Simulation summary

[r²SCAN] Cu3Al in Pmmn, free-standing 0.94 nm diameter [100] nanowire, with the a axis shorter than b, 24 atoms per repeat, as Al6Cu18 (remark: not checked against measurements): excess energy with respect to bulk at 0 K = 0.555 eV atom⁻¹, surface excess energy based on nominal area at 0 K = 1.73 J m-2